DFT results

At the HSE06 level, an aluminum antisite on the nitrogen site ($\mathrm{Al_{N}}$) in wurtzite aluminium nitride (charge -1, spin 1/2, about Cs symmetry, nucleus: Al with 4 N at 1.86 to 1.90 Å, 4.84 Å from the atom with the most spin, mean of 2 alike) shows a quadrupole coupling eQVzz/h of ²⁷Al of 2.78 MHz, a field-gradient asymmetry η of 0.51, a net spin on the atom (in its Voronoi cell) of 0.007 electrons, a net s spin on the atom (in its PAW sphere) of 0.001 electrons, a net p spin on the atom (in its PAW sphere) of 0.003 electrons and a net d spin on the atom (in its PAW sphere) of 0.002 electrons. At the PBEsol on HSE06 geometries level, an iron interstitial ($\mathrm{Fe_{i}}$) in sapphire (aluminum(III) oxide) (charge -1, spin 1/2, about C1 symmetry, nucleus: Al with 6 O at 1.73 to 2.02 Å, 4.49 Å from the atom with the most spin) (remark: this charge is never the stable one) shows a quadrupole coupling eQVzz/h of ²⁷Al of -11.5 MHz and a net spin on the atom (in its Voronoi cell) of -0.002 electrons.